Computed values

Calculations on Zr2(PO4)2(SeO4) in Cc with DFT-r2SCAN yield an electron effective mass for density of states calculations of 2.2 m₀, an electron effective density of states (Nc) at 300 K of 8.3e+19 cm⁻³, a splitting between the lowest and second-lowest conduction bands of 0.20 eV, a hole mass of 6.3 m₀, a hole density-of-states effective mass of 6.9 m₀ and a valence-band effective DOS at 300 K of 4.5e+20 cm⁻³.

Calculations on Rb2UO2Cl4·2H2O in P-1 with DFT-r2SCAN yield a splitting of the top two valence bands of 0.10 eV.

Calculations on Ca2CuZn2P3 in P63/mmc with DFT-r2SCAN yield an average Bader charge of Ca of 1.44 e, an average Bader charge of Cu of -0.08 e, an average Bader charge of Zn of 0.63 e and an average Bader charge of P of -1.36 e.

With DFT-r2SCAN, we obtain for ScRu2Al2 in P4/mbm a L* value of 80, a CIE a* of -2, a b* value of 12 and a C* (CIELAB color) of 12.

Calculations on C8H7ClO in P212121 with r2SCAN+rVV10 yield a hole mass along the b-axis of 2.4 m₀ and a hole eff. mass (a direction) of 8.9 m₀.

Calculations on Ca2Rh5Sn4 in Fmmm with DFT-r2SCAN yield a V/N of 21.2 Å³ per atom.

Calculations on Ba3MgRuIrO9 in P-3m1 with DFT-r2SCAN yield an electron occupation of the 2p subshell per oxygen atom of 5.0 and a DOS-weighted average of E − E_VBM over occupied O 2p states of -3.67 eV.

With DFT-r2SCAN, we obtain for Ru2MnGa in P4/mmm an unscreened Drude plasma frequency ħω_p of 4.35 eV, a smallest principal Drude plasma energy ħω_p of 1.61 eV, a lowest plasmon energy ħω_pl of 20.04 eV, a plasmonic FOM (−Re ε/Im ε) at 633 nm of 0.05, an opaque-surface solar absorptance α_sol of 39 % and a T_vis of a 10 nm film of 17 %.

Calculations on RhIr4Al5 in P4/mmm with DFT-r2SCAN yield an unscreened plasma frequency of 4.01 eV, a r.m.s. Fermi speed of 6.87 ×10⁵ m/s, a product of resistivity and mean free path of 25.7 ×10⁻¹⁶ Ω m², a plasma frequency along the direction where it is lowest of 3.94 eV, a maximum plasma frequency of 4.04 eV and a ρλ product along the best axis of 23.5 ×10⁻¹⁶ Ω m².

Calculations on Mg3Zn3Ga8 in Immm with DFT-r2SCAN yield an unscreened Drude plasma frequency ħω_p of 6.42 eV, a smallest principal Drude plasma energy ħω_p of 5.86 eV, a lowest plasmon energy ħω_pl of 13.64 eV, a plasmonic FOM (−Re ε/Im ε) at 633 nm of 0.58, an opaque-surface solar absorptance α_sol of 23 % and a T_vis of a 10 nm film of 9 %.

Calculations on RbThBS4 in P21/m with DFT-r2SCAN yield a theoretical direct gap E_g,dir with spin-orbit coupling included of 2.85 eV.

With DFT-r2SCAN, we obtain for Sc5Ir4Pd in P4/mmm a bulk modulus K of 163 GPa.

With r2SCAN+rVV10, we obtain for Rb4PaPu3S8 in R-3m an electronic density of states N(E_F) with SO coupling of 0.67 per eV per atom.

With DFT-r2SCAN, we obtain for La2Mn2Si2C in C2/m a La 5d contribution to N(E_F) in states per eV per La atom of 0.49, a La 4f contribution to N(E_F) in states per eV per La atom of 0.065, a Mn 3d contribution to N(E_F) in states per eV per Mn atom of 0.76, a Si 3p contribution to N(E_F) in states per eV per Si atom of 0.12 and a C 2p contribution to N(E_F) in states per eV per C atom of 0.19.

With DFT-r2SCAN, we obtain for Zr3TiC2Se2 in P3m1 a L* value of 70, a CIE a* of 3, a b* value of 9 and a C* (CIELAB color) of 9.

With r2SCAN+rVV10 shifted to the HSE06 gap, we obtain for C8H8Br2N2OSTe in P-1 a theoretical excess of the optical onset over the energy gap of 0.22 eV, a lowest photon energy with direct absorption coefficient α_dir ≥ 10 μm⁻¹ of 2.39 eV, a linear absorption coefficient (direct transitions, 589 nm) of 0.00 per μm and a maximum theoretical PV efficiency for a 0.5-micrometer-thick absorber (direct absorption only) of 13.3 %.